{"formula": "Th4AuAs3", "sg": "R-3m", "xc": "r²SCAN+rVV10", "magnetization M [Bohr magnetons per atom]": 0.00}
{"formula": "Ca1 Nb2 O8 Th1", "sg": "C2, no. 5", "xc": "r²SCAN", "magnetization M [Bohr magnetons per atom]": 0.00}
{"formula": "Se1 Si1", "sg": "P2221, no. 17", "xc": "r²SCAN+rVV10", "magnetization M [Bohr magnetons per atom]": 0.00}
{"formula": "Nb4 P3", "sg": "I-43d, no. 220", "xc": "r²SCAN", "magnetization M [Bohr magnetons per atom]": 0.00}
{"formula": "Ge1 In1", "sg": "Fm-3m, no. 225", "xc": "r²SCAN", "magnetization M [Bohr magnetons per atom]": 0.00}
{"formula": "Cl6 Li8 Te1", "sg": "Fm-3m, no. 225", "xc": "r²SCAN+rVV10", "magnetization M [Bohr magnetons per atom]": 0.00}
{"formula": "Zn11 Zr1", "sg": "Pm-3m, no. 221", "xc": "r²SCAN", "magnetization M [Bohr magnetons per atom]": 0.00}
{"formula": "Br1 Cl4 P1", "sg": "P4/nmm, no. 129", "xc": "r²SCAN+rVV10", "magnetization M [Bohr magnetons per atom]": 0.00}